r²SCAN+D3(BJ) run on S2Se4Zr3 (space group #146), at 1.5 GPa finished: a-axis length = 6.441 Å, c = 17.75 Å, density ρ = 5.104 g/cm^3, ⟨d_NN⟩ = 2.607 Å, distance from zirconium to the closest atom in its first coordination shell = 2.552 Å, distance from zirconium to the furthest atom in its first coordination sphere = 2.686 Å
GGA-PBEsol run on LaLuO3 (space group #156), at 6 GPa finished: a-axis length = 3.717 Å, c = 5.725 Å, density ρ = 8.773 g/cm^3, ⟨d_NN⟩ = 2.249 Å, distance from lanthanum to the closest atom in its first coordination shell = 2.299 Å, distance from lanthanum to the furthest atom in its first coordination sphere = 2.561 Å